| crystal | symmetry | method | average volume per atom [A^3/atom] |
|---|---|---|---|
| CdGaAlS4 | I-4, no. 82 | r2SCANh | 22.8 |
| Pa2CuGa6 | Fm-3m, no. 225 | r2SCAN | 18.4 |